Calculated properties

Task: estimate the r2SCAN+rVV10 result for ZrNbTe4 (C2/m, monoclinic).
Answer: small-sphere absorption in water over the 400–700 nm range 16 μm²/μm³ and small-sphere absorption in water over the 700–1350 nm range 8.4 μm²/μm³

Q: What does r2SCAN meta-GGA give for Ca5Pa3N8 (R-3m)?
A: The Pa–N nearest-neighbor distance is 2.32 Å and the Ca–N nearest-neighbor distance is 2.49 Å.

Q: What does r2SCAN meta-GGA give for Zr2RhPd (Pmc21, orthorhombic)?
A: The mean ε2 over 800–2500 nm (interband only, no Drude term) is 38.

Q: What does HSE06 hybrid DFT give for Pb2DyUS6 (R3, rhombohedral) (remark: 4f levels left out)?
A: The calculated VBM–CBM gap is 2.2 eV.

Task: estimate the r2SCAN meta-GGA result for MgZrCoIr (F-43m, cubic).
Answer: density of states at the Fermi level with spin-orbit coupling 0.40 per eV per atom and cohesive energy per atom with spin-orbit coupling (SOC) 5.08 eV atom⁻¹

Q: What does r2SCAN meta-GGA give for Sr3Sm2UN6 (C2/m, monoclinic)?
A: The energy offset between the first and second valence bands is 0.00 eV.

Task: estimate the r2SCAN meta-GGA result for Sr2Hf3O8 (C2/m, monoclinic).
Answer: shear modulus μ 51.2 GPa, elastic modulus 134 GPa, negative ratio of transverse to axial strain 0.31, volumetric mass density 7.07 g/cm³, bulk modulus (K) 115 GPa and universal anisotropy index A^U 0.73

Q: What does r2SCAN+rVV10 give for Cs3Bi2Cl9 (P-3m1, trigonal)?
A: The m* of holes parallel to the (001) plane is 2.9 m0 and the hole effective mass along the c axis is 0.66 m0.